Calculated properties

## diamond cubic Si (space group Fd-3m), Sn on Si's site next to interstitial Si, charge +1, spin 1/2, about Cs symmetry, nucleus: Si with 4 Si at 2.38 to 2.39 Å, 2.77 Å from the atom with the most spin
DD-PBE0 on HSE06 geometries results
remark: this charge is never the stable one
net spin on the atom (in its Voronoi cell): 0.016 electrons

## monoclinic HfO2 (space group P21/c), interstitial Mo, charge +2, spin 1, about Ci symmetry, nucleus: Mo with 6 O at 2.05 to 2.37 Å and 2 Hf at 2.56 Å, part of the defect and with the most spin
DD-PBE0 on HSE06 geometries results
remark: the ground state is unsure
net spin on the atom (in its Voronoi cell): 1.547 electrons

## 4H-silicon carbide (space group P6_3mc), V_Si–P_Si, 4H polytype, charge -1, spin 1, on the hexagonal site of Si and the quasi-cubic site of Si, about Cs symmetry, nucleus: Si with 4 C at 1.82 to 1.90 Å, 1.82 Å from the atom with the most spin, mean of 2 alike
DD-PBE0 on HSE06 geometries results
net spin on the atom (in its Voronoi cell): 0.003 electrons